{"compound": "Au3AsSe4", "space_group": "I-42m", "method": "r²SCAN+D4", "heat of formation [eV atom⁻¹]": 0.10}
{"compound": "TaRuAgO₅", "space_group": "Pbam", "method": "r²SCAN", "density ρ [g cm⁻³]": 7.50, "energy above the convex hull of competing phases [meV/atom]": 133, "atomization energy per atom [eV atom⁻¹]": 5.63}
{"compound": "V₂K₃O₆", "space_group": "Cmmm", "method": "HSE06", "computed band-gap energy [eV]": 2.29}
{"compound": "Mo₄Nb₃Li₃B₂₀", "space_group": "Immm", "method": "r²SCAN", "density ρ [g cm⁻³]": 5.76, "energy above the convex hull of competing phases [meV/atom]": 33, "atomization energy per atom [eV atom⁻¹]": 6.23, "D(E_F) [per eV per atom]": 0.19}
{"compound": "AgMoSbS", "space_group": "P6₃mc", "system": "(202̄1) facet", "method": "r²SCAN+rVV10", "remark": "may be polar", "γ_surf [J m⁻²]": 1.11}
{"compound": "IrSc₂O₅", "space_group": "P2/m", "method": "r²SCAN", "maximum local magnetic moment [μB]": 0.30, "magnetisation μ_0M [T]": 0.00, "modulus of the electron spin polarization P(E_F) [%]": 0.00, "FM stabilisation energy against the most favourable competing order [meV per magnetic atom]": -4}
{"compound": "BiHg3Se4Br", "space_group": "P63mc", "system": "(0001) surface", "method": "r²SCAN+rVV10", "γ_surf [J m⁻²]": 0.23}
{"compound": "OsBi₃O₇", "space_group": "P2₁", "method": "HSE06", "computed band-gap energy [eV]": 1.57}
{"compound": "Zn4SbAsI2", "space_group": "I-4", "system": "light: lamp, lifetime: 1, gap: HSE06, bands: semilocal", "method": "a photovoltaic cell's simulation (drift-diffusion, with HSE06's gap and AMSET on r²SCAN's bands)", "PV cell efficiency (lamp illumination) [%]": 27.0, "PV cell open circuit voltage under lamp irradiation [V]": 0.93, "short-circuit current density J_sc normalized to lamp irradiance [mA/W]": 373, "PV cell fill factor in lamplight [%]": 78}
{"compound": "InBS₃", "space_group": "C2/c", "method": "r²SCAN+rVV10", "heat of formation [eV atom⁻¹]": -0.53}
{"compound": "Mn₂Y₂O₅", "space_group": "Pbam", "method": "r²SCAN+U", "net spin moment [μB/atom]": 0.00}
{"compound": "W₃SiN₅", "space_group": "R3m", "method": "r²SCAN", "density ρ [g cm⁻³]": 11.69, "energy above the convex hull of competing phases [meV/atom]": 154, "atomization energy per atom [eV atom⁻¹]": 6.43, "D(E_F) [per eV per atom]": 0.16}
{"compound": "Co2Sc2Se5", "space_group": "C2/m", "method": "r²SCAN+rVV10", "heat of formation [eV atom⁻¹]": -1.09}
{"compound": "Cr₇Ni₆LaO₁₈", "space_group": "R3̄", "method": "HSE06", "computed minimum vertical gap between the valence and conduction bands [eV]": 4.47, "density ρ [g cm⁻³]": 5.96, "energy above the convex hull of competing phases [meV/atom]": 63}
{"compound": "Mn₂MgNa₂P₂H₂", "space_group": "I4/mmm", "method": "r²SCAN", "computed band-gap energy [eV]": 0.65}
{"compound": "NiCo₄", "space_group": "P2₁3", "method": "r²SCAN", "maximum local magnetic moment [μB]": 2.00, "magnetisation μ_0M [T]": 1.74, "modulus of the electron spin polarization P(E_F) [%]": 72, "FM stabilisation energy against the most favourable competing order [meV per magnetic atom]": 220, "measured": "Ni0.2Co0.8 (alloy, hcp, P63/mmc): saturation magnetisation = 1.635 T"}
{"compound": "Fr3NaPt2BiSb3", "space_group": "Pm", "system": "(100) surface", "method": "r²SCAN+rVV10", "γ_surf [J m⁻²]": 0.25}
{"compound": "Cu₅NiCo₂", "space_group": "R3̄m", "method": "r²SCAN", "heat of formation [eV atom⁻¹]": 0.04}
{"compound": "NiLi", "space_group": "P6̄m2", "method": "r²SCAN", "average volume per atom [A^3/atom]": 11.0}
{"compound": "BeIr₂Fe", "space_group": "Fm3̄m", "system": "(210) facet", "method": "r²SCAN", "γ_surf [J m⁻²]": 2.89}
{"compound": "SbAsS3", "space_group": "P21/c", "method": "r²SCAN+rVV10", "net spin moment [μB/atom]": 0.00}
{"compound": "Al₂Ni₂ScSi", "space_group": "Pmmn", "method": "r²SCAN", "heat of formation [eV atom⁻¹]": -0.70}
{"compound": "K3AlF6", "space_group": "Fm-3m", "method": "r²SCAN", "average volume per atom [A^3/atom]": 15.6}
{"compound": "orthorhombic CuSrO₂", "method": "r²SCAN", "heat of formation [eV atom⁻¹]": -1.94}